With DFT (PBEsol), we obtain for Y₂Fe₂CSi₂ (C2/m) (under 3 GPa pressure) a mean atomic volume of 15 Å³ per atom.